{"formula": "clean Rh(111)", "case": "surface Rh atom (bonded to 9 Rh, and to N of the adsorbate; 0.1 Å above the adsorbate-free surface's top heavy atom) beside intact adsorbed pyrrole, adsorbate coverage of 1.01 per nm²", "xc": "r2SCAN on r2SCAN+rVV10 geometries", "Bader charge of Rh (ground state) [e]": 0.10, "Bader charge of Rh (with the core hole, counting its charge) [e]": -0.02}